Computed values

compound  space group  theory  result
Nb₂Cr₃Co  R3̄m  HSE06  elastic stiffness c33 473.4 GPa; elastic stiffness c44 46.71 GPa; Voigt-Reuss-Hill Poisson ratio ν_VRH 0.382; longitudinal acoustic velocity (polycrystalline average) 6.365 km s⁻¹; speed of sound (shear waves, polycrystal) 2.785 km s⁻¹; elastic Debye temperature θD 396.5 K
CsH₂I  Pmmn  WC  lowest zone-centre optic mode frequency (negative when imaginary) -145.2 cm⁻¹